Simulation summary

Crystal & Symmetry & Theory & Result \\
\hline
N$_{2}$O & Pnma & CCSD(T) on pairs of molecules (with Hartree-Fock, MP2 and D4 for the rest) & E$_{latt}$ from CCSD(T) 23.2 kJ mol⁻¹ \\
Nb5Mo & C2/m & r²SCAN+rVV10 & calculated density 8.90 g/cc; energy above the convex hull of competing phases 8 meV atom⁻¹; cohesive energy of the solid 6.69 eV per atom; density of states at the Fermi level 1.13 per eV per atom \\
LaPd2Zn2 & I4/mmm & r2SCAN & magnetic moment 0.00 μB per atom \\
In$_{6}$IrO$_{12}$ & R-3 & r²SCAN+rVV10 & formation energy from the elements -1.65 eV per atom \\